Si-I, pair made of a substitutional Zn impurity and a substitutional In impurity, charge 0, spin 1/2, about Cs symmetry, nucleus: Si with 4 Si at 2.35 to 2.36 Å, 3.79 Å from the atom with the most spin, mean of 2 alike
functional: r2SCAN on HSE06 geometries
remark: the cell is far too small for this state
Voronoi atomic spin population ρ: 0.018 electrons

gas-phase dissociative ionization e⁻ + GeF(dmamp) → Ge(dmamp)⁺ + F + 2 e⁻, dmamp: 1-dimethylamino-2-methyl-2-propoxo
functional: B2GP-PLYP-D3(BJ)//ωB97X-D3(BJ)
remark: not checked against measurements
Eth (thermochemical, 0 K): 10.80 eV

the reaction SiCl2* → SiCl* + Cl* on Si-terminated tetragonal MoSi2(112)
functional: r2SCAN+rVV10//rev-vdW-DF2
remark: the same calculation in rev-vdW-DF2 missed its lab check
ETS − EIS, with the adsorbed reactant as initial state: 0.37 eV
apparent activation barrier, referenced to the gas-phase reactant: -2.14 eV

gaseous Ru(C14H16) (C14H16 has SMILES CC(CCc1ccc[cH-]1)c1ccc[cH-]1), from the crystal with space group P21/c, 4 formula units per primitive cell, hypothetical packing copied from the Fe analogue
functional: rev-vdW-DF2
molecular dipole moment: 1.02 D
⟨Ru–C⟩: 2.175 Å